First-principles data

Calculations on the HF2⁻-induced splitting of the Si–Si linkage in SiHF2-SiH3 (a molecular model of silicon) in water with NH4⁺ present (associative mechanism, 3 additional explicit waters, preformed etchant complex at 1 mol/L) with PBE0-D3(BJ)/SMD//B3LYP-D4 (remark: this method missed its lab check) yield a Gibbs energy of the reactant complex relative to the separated reactants (25 °C) of 26.9 kJ/mol, a Gibbs energy of the first transition state relative to the separated reactants (Si-F forms, 25 °C) of 30.5 kJ/mol, a Gibbs energy of the first intermediate relative to the separated reactants (adduct, 25 °C) of -0.7 kJ/mol, a Gibbs energy of the second transition state relative to the separated reactants (Si-F forms and H transfer, 25 °C) of 40.4 kJ/mol, a Gibbs energy of the second intermediate relative to the separated reactants (adduct, 25 °C) of 34.9 kJ/mol and a Gibbs energy of the third transition state relative to the separated reactants (Si-Si breaks, 25 °C) of 67.9 kJ/mol.

With ωB97M-V/C-PCM//B3LYP-D4, we obtain for the silicon nitride wet-etch step in which water, aided by H3PO4, cleaves the Si–N bond of SiF2-NH in the ring cluster model SiF2NH(SiH2NH) in aqueous solution (explicit solvation by 3 further H2O, 1 mol dm⁻³ etchant, by an associative mechanism) (remark: this method missed its lab check) a Gibbs energy of the reactant complex relative to the separated reactants (25 °C) of 28.1 kJ/mol, a Gibbs energy of the first transition state relative to the separated reactants (Si-O forms, 25 °C) of 31.6 kJ/mol, a Gibbs energy of the first intermediate relative to the separated reactants (adduct, 25 °C) of 20.7 kJ/mol, a Gibbs energy of the second transition state relative to the separated reactants (3 H transfers, 25 °C) of 50.0 kJ/mol, a Gibbs energy of the second intermediate relative to the separated reactants (adduct, 25 °C) of -60.7 kJ/mol and a Gibbs energy of the third transition state relative to the separated reactants (Si-O forms, 25 °C) of -26.3 kJ/mol.